Calculated properties

Formula	Space group	System	Functional	Remark	Result
NbHf4C3N2	Imm2	-	PET-OMAD-S (machine-learned potential)	-	VRH shear modulus G 168.2 GPa; VRH Young's modulus 411.9 GPa; ν_VRH 0.225; polycrystalline longitudinal sound velocity 6.180 km/s; transverse acoustic velocity v_T in polycrystalline form 3.683 km/s; elastic Debye temperature θ_D 535.2 K
BiAg3Se3	R3c	-	PET-OMAD-S+D3(BJ) (machine-learned potential)	-	C44 24.11 GPa; Γ-point frequency of the computational cell's topmost phonon branch 210.0 cm^-1
TiSnPb2O6	R3m	neutral antisite Ti on the Pb sublattice (TiPb) (site 2 of 2), 30-atom supercell, referenced to the pure elements	revPBE	-	formation energy E_f -0.93 eV
anatase-type zirconia	-	(1 1 0) surface plane, t_film = 4.2 Å	PBEsol	-	mean distance to the closest neighbouring atom 1.960 Å; height difference between the highest and lowest nuclei in the film 2.911 Å; closest atom–atom distance 1.920 Å
Ti2VMoN2	Imm2	(100) surface, 8.0 Å film	r2SCAN	-	electronic DOS in a window of about ±0.2 eV centered on the Fermi energy 0.810 states/eV per atom
Cd4I3Br3Cl2	-	sheet	PBE	doubtful	E_vac − E_CBM 3.96 eV
Si3Ge3N8	R-3m	-	HSE06@PBE	-	computed electronic band gap 3.92 eV
InBAs2	R3m	(11-20) surface, 7.5 Å film	revPBE+D3(BJ)	-	VBM depth below vacuum 4.51 eV